Computed values

When NaBeSb (P63/mmc) is measured, the density is 3.71 g/cm³ (Ni2In type, directly measured density).
Q: What does r2SCAN+rVV10 give for NaBeSb (space group P63/mmc)?
A: The ρ_calc is 3.76 g/cc, the energy above the convex hull of competing phases is 4 meV atom⁻¹ and the cohesive energy of the solid is 2.89 eV/atom.

Q: What does r²SCAN give for NaCl-type lanthanum monoxide?
A: The ρ_calc is 7.54 g/cc, the cohesive energy of the solid is 6.44 eV/atom and the density of states at the Fermi energy is 0.52 per eV per atom.

Q: What does r²SCAN give for Ca₂O₁₂Sc₂TiY₂Zr (space group #7)?
A: The ρ_calc is 4.64 g/cc, the energy above the convex hull of competing phases is 14 meV atom⁻¹ and the cohesive energy of the solid is 6.93 eV/atom.

Task: estimate the r²SCAN result for AlK₆O₃ (space group #12).
Answer: ρ_calc 1.24 g/cc, energy above the convex hull of competing phases 66 meV atom⁻¹, cohesive energy of the solid 3.18 eV/atom and density of states at the Fermi energy 0.29 per eV per atom

Q: What does HSE give for BRh₂ (space group #136)?
A: The ρ_calc is 9.93 g/cc and the energy above the convex hull of competing phases is 152 meV atom⁻¹.

Q: What does r²SCAN give for Ca₂LiN₈ (space group #123)?
A: The ρ_calc is 2.42 g/cc, the energy above the convex hull of competing phases is 47 meV atom⁻¹, the cohesive energy of the solid is 4.39 eV/atom and the density of states at the Fermi energy is 0.48 per eV per atom.

Task: estimate the r²SCAN result for BBe₃CuS₅ (space group #20).
Answer: ρ_calc 3.04 g/cc, energy above the convex hull of competing phases 13 meV atom⁻¹ and cohesive energy of the solid 4.52 eV/atom

Task: estimate the r2SCAN+rVV10 result for Pb2PoTe (space group R-3m).
Answer: ρ_calc 8.86 g/cc, energy above the convex hull of competing phases 3 meV atom⁻¹ and cohesive energy of the solid 3.20 eV/atom

Q: What does r²SCAN give for AlCu₂GaSe₅Zn (space group #1)?
A: The ρ_calc is 5.18 g/cc, the energy above the convex hull of competing phases is 14 meV atom⁻¹ and the cohesive energy of the solid is 3.52 eV/atom.

Q: What does HSEsol give for AuIn₃Li₂Pd₂Ti₃ (space group #107)?
A: The ρ_calc is 8.17 g/cc and the energy above the convex hull of competing phases is 76 meV atom⁻¹.

Q: What does r²SCAN give for MoRuB4 (space group Pmma)?
A: The ρ_calc is 7.29 g/cc, the cohesive energy of the solid is 6.49 eV/atom and the density of states at the Fermi energy is 0.168 per eV per atom.

Q: What does r2SCAN+rVV10 give for CH₂B₃N₃ (space group #25)?
A: The ρ_calc is 2.00 g/cc and the cohesive energy of the solid is 6.07 eV/atom.